Calculated properties

- Bi$_3$Sr$_4$(110) (space group I$\bar{4}$3d, no. 220), outermost layer a half layer of Sr, subsurface Bi: r2SCAN+rVV10 outer atoms move out from slab middle (Sr) -0.41 Å